Calculated properties

bare TiN(100), reaction RuO4 → RuO3* + O* at a full inhibitor layer of acetic acid (bound by AcOH → C2H3O2* + ½ H2; 5.6 per nm²), less one molecule per cell,, 1.78 nm² cell, gas at 10 Pa by transition-state theory on r²SCAN+rVV10 (remark: not checked against measurements; an unconfirmed saddle; its electronic state is in doubt; with estimated vibrations) -> kB T² d ln k/dT for the reaction from the adsorbed state at 250 °C 0.81 eV, log10(ν / s⁻¹) of the reaction out of the adsorbed state at 250 °C 13.2, common logarithm of the forward reaction rate coefficient (per second, from the adsorbed state) at 250 °C 5.4, log10 of the reverse rate constant in s⁻¹ at 250 °C 12.3, log10 of the site-normalised forward rate (s⁻¹) at 250 °C, reverse step neglected 4.2
aminated monoclinic HfO₂(001) surface with 3.8 NH₂ and 3.8 OH groups per nm² (all in bridging sites), reaction HfCl4 → HfCl3* + Cl*, 1.06 nm² cell by r²SCAN+rVV10 (remark: not checked against measurements; the slab has a lower form) -> reaction energy to the adsorbed products, relative to the separated reactants -1.78 eV